First-principles data

formula & symmetry & functional & result \\
\hline
Ba3Bi2ThO9 & P-3m1 & r²SCAN & interband ε_2 at 0.5 eV 15; interband ε_2 at 0.75 eV 8.2; interband ε_2 at 1 eV 5.5; interband ε_2 at 1.25 eV 4.1; interband ε_2 at 1.5 eV 3.3; interband ε_2 at 2 eV 1.2 \\
Pd₅CuAu₆ & Immm, #71 & r²SCAN & interband ε_2 at 3 eV 11; interband ε_2 at 5 eV 5.0 \\